DFT results

Within r2SCAN meta-GGA, N on O's site in monoclinic HfO2 (space group P21/c) (on the O site with 3 Hf neighbours at a mean 2.08 Å, net spin 0 μB at charge +5 and 1 μB at charge +4) (remark: it has rearranged away from the named sites; an unsure charge correction; one charge would lose its carrier to a band) is found to have a mass-weighted displacement ΔQ between charge states +5 and +4 of 2.64 amu^½ Å and a maximum displacement of any atom between the q = +5 and q = +4 geometries of 0.25 Å. A silicon monovacancy paired with fluorine substituting for carbon in 4H-SiC (space group #186) (on a hexagonal C lattice site and a quasi-cubic Si lattice site, total spin moment 1 μB in the 0 charge state and 0 μB in the -1 charge state) was studied in HISS, where its mass-weighted displacement ΔQ between charge states 0 and -1 equals 0.81 amu^½ Å and its maximum displacement of any atom between the q = 0 and q = -1 geometries equals 0.08 Å. Beryllium substituting for silicon in α-quartz SiO₂ (space group #154) (spin-polarized, total moment 1 μB at charge state +1 and 0 μB at charge state 0) was studied in DD-r2SCAN (remark: the same atoms are lower as another defect; the spin is unsure), where its mass-weighted displacement ΔQ between charge states +1 and 0 equals 2.60 amu^½ Å and its maximum displacement of any atom between the q = +1 and q = 0 geometries equals 0.28 Å. A nitrogen monovacancy paired with antisite silicon on the nitrogen sublattice in beta-Si₃N₄ (N sites: CN = 3 to Si, d_avg = 1.73 Å, and CN = 3 to Si, d_avg = 1.74 Å, M = 0 μB (q = 0), 1 μB (q = -1), metastable at q = -1) was studied in r2SCAN meta-GGA (remark: one charge is never the lowest (negative U)), where its mass-weighted displacement ΔQ between charge states 0 and -1 equals 1.67 amu^½ Å and its maximum displacement of any atom between the q = 0 and q = -1 geometries equals 0.18 Å. Within HISS, Au on Ga's site in InGaZnO4 (space group P2/m) (with its cations ordered, net spin 1 μB at charge +1 and 0 μB at charge 0) is found to have a mass-weighted displacement ΔQ between charge states +1 and 0 of 2.78 amu^½ Å and a maximum displacement of any atom between the q = +1 and q = 0 geometries of 0.16 Å. Within HSE06 hybrid DFT, an O vacancy near the interface in HfO₂/SiO₂/Si(001) (in amorphous HfO₂, 4.5 Å from the first SiO₂/HfO₂ interface (interface 2), site coordinated by 3 Hf) (remark: one site in one model; one charge is only metastable; the glass itself may hold the carrier; not converged with the cell's size; a lower structure may be missing; this method missed its lab check; includes rebonding) is found to have a mass-weighted displacement ΔQ between charge states +2 and 0 of 18.2 amu^½ Å. Sc on Si's site in diamond cubic Si (space group Fd-3m) (net spin 0 μB at charge +1 and 1 μB at charge 0, in a metastable form at charge 0) was studied in DD-r2SCAN (remark: it has rearranged away from the named sites), where its mass-weighted displacement ΔQ between charge states +1 and 0 equals 1.06 amu^½ Å and its maximum displacement of any atom between the q = +1 and q = 0 geometries equals 0.09 Å. Iridium substituting for aluminum in alpha-Al₂O₃ (space group #167) (spin-polarized, total moment 1 μB at charge state +1 and 0 μB at charge state 0) was studied in HSE06 hybrid DFT, where its mass-weighted displacement ΔQ between charge states +1 and 0 equals 0.88 amu^½ Å and its maximum displacement of any atom between the q = +1 and q = 0 geometries equals 0.07 Å. Interstitial W in wurtzite GaN (space group P63mc) (net spin 0 μB at charge +4 and 1 μB at charge +3, in a metastable form at charge +3) was studied in DD-r2SCAN, where its mass-weighted displacement ΔQ between charge states +4 and +3 equals 3.38 amu^½ Å and its maximum displacement of any atom between the q = +4 and q = +3 geometries equals 0.17 Å.